Simulation summary

Task: estimate the LAK + Landauer transport result for Ag solute at the fcc Rh Σ3 (112)[1-10] STGB (substitutional solute on the Rh site, 5.65 atoms nm⁻²) (remark: the same calculation in r2SCAN missed its lab check on pure metals' clean boundaries; the solute changed the boundary's structure; may not be converged).
Answer: specific resistance added to the clean boundary's 0.189 fΩ m², specific resistance 0.536 fΩ m², mean electron reflection probability 55.6 % and Landauer conductance per area 1.037 ×10¹⁵ S/m²